First-principles data

Formula & Space group & Functional & Remark & Result & experimental value \\
\hline
CsLi2Re3O12 & R-3c & r²SCAN & - & formation energy -1.99 eV per atom & - \\
CsNaSe & P4/nmm & the Bethe-Salpeter equation (on r2SCAN's bands) & - & E_b^BSE (lowest singlet exciton) 0.306 eV; splitting between the lowest singlet and the lowest bright exciton 0.000 meV; total oscillator strength of the first bright excitonic transition 1.29 per nm³; f_osc (first bright exciton, optimal polarization) 1.9 per nm³ & - \\
PdCu2H2 & P-3m1 & r²SCAN & - & volumetric mass density 8.90 g/cc; formation energy ΔE_cp relative to the most competing phases 150 meV atom⁻¹; E_coh 3.23 eV per atom; density of states at the Fermi level 0.21 per eV per atom & - \\
rhombohedral CuScO2 & - & r²SCAN & - & volumetric mass density 4.59 g/cc; formation energy ΔE_cp relative to the most competing phases 9 meV atom⁻¹; E_coh 5.99 eV per atom & - \\
CsY(SO3)2 & Pa-3 & r²SCAN & - & static dielectric constant 9.2 & - \\
SrThO3 & Pm-3m & the Bethe-Salpeter equation (on r2SCAN's bands) & - & E_b^BSE (lowest singlet exciton) 0.273 eV; singlet–triplet exchange splitting of the lowest exciton 16.2 meV & - \\
Rb2HgTe2 & Ibam & r2SCAN+rVV10 & - & volumetric mass density 5.08 g/cc; formation energy ΔE_cp relative to the most competing phases -36 meV atom⁻¹; E_coh 2.39 eV per atom & - \\
Li3CuGeS4 & P-42m & HSE & - & calculated minimum vertical gap between the valence and conduction bands 1.64 eV & - \\
Pt3PbP & P4mm & GGA-PBEsol & - & logarithmic average phonon frequency ω_log 8.9 meV; λ_L (clean limit) 67 nm; ξ_0 (clean limit) 44 nm; superconducting gap variation over the Fermi surface 38 %; twice the first moment of the Eliashberg function α²F(ω) 203 meV² & - \\
Zr2ZnGa3Al2 & I4mm & r²SCAN & - & phonon-limited resistivity along the most conductive direction at 300 K 11.17 μΩ-cm; maximum-to-minimum directional resistivity ratio 2.71; r2SCAN electron-phonon resistivity at 77 K in the Ziman approximation 1.95 μΩ-cm; phonon-limited temperature coefficient of resistivity α (r2SCAN, 300 K) 0.372 % per K; electron transport lifetime τ_tr at 300 K (Drude model, r2SCAN) 20.6 fs; ħω_p (r²SCAN) 4.10 eV & - \\
MoReO4F2 & P4/mmm & r2SCAN+rVV10, for the best-conducting or the mean polarisation & - & lowest plasmon energy ħω_p (highest-conductivity or averaged polarization) 2.82 eV & - \\
Li2Mg2S3 & P6_3/mmc & r²SCAN & - & atomic volume 16.5 Å3/atom & - \\
spinel Ni2GeO4 & - & r2SCAN+U & - & volumetric mass density 6.03 g/cc; formation energy ΔE_cp relative to the most competing phases -49 meV atom⁻¹ & - \\
BaCd2 & Imma & r2SCAN+rVV10 & - & volumetric mass density 6.47 g/cc; formation energy ΔE_cp relative to the most competing phases -47 meV atom⁻¹; E_coh 2.00 eV per atom; density of states at the Fermi level 0.56 per eV per atom & - \\
DyScOS2 & P4/nmm & r2SCAN, from the elastic constants & - & v_L (polycrystal) 5.30 km/s; v_t (polycrystal) 2.85 km/s; θ_D from the elastic constants C_ij 349 K & - \\
K3NaCl4 & Pm-3m & r²SCAN & - & electronic contribution to the dielectric constant 2.28; min. optical phonon freq. 15 cm^-1; highest phonon frequency at Γ with the non-analytical term correction 225 cm^-1; in-phase vibration frequency of Na and its periodic replicas 81 cm^-1 & - \\
PbBr2 & P-3 & r²SCAN & - & formation energy -1.05 eV per atom & PbBr2 (PbCl2 type, Pnma): formation enthalpy = -66.2 kcal/mol (298 K) \\
Pb2SiO4 & R3 & DD-r2SCANH with spin-orbit coupling & - & offset of the lowest direct gap above the band gap computed with DD-r²SCANH 0.00 eV & - \\
Sn3S2Cl2 & R-3m & HSE & - & calculated band gap 0.86 eV & - \\
Mg2SiO4 & I4/mmm & HSE & - & calculated band gap 5.50 eV & Mg2SiO4 (forsterite, Pnma): band gap = 7.8 eV \\
NaTlBr4 & I-42m & r2SCAN+rVV10 & - & static dielectric constant 7.6 & - \\
PrMg2PdZn2 & Amm2 & r²SCAN & 4f moments left out & total magnetic moment per atom 0.00 μB per atom & - \\
Ba2ReO5(CN) & Pm & r2SCAN+rVV10 & - & static dielectric constant 10.4 & - \\
NdIrPt2Be2 & Pmma & r2SCAN+rVV10 & - & largest principal plasma frequency 7.51 eV; largest minus smallest principal plasma frequency 3.99 eV & - \\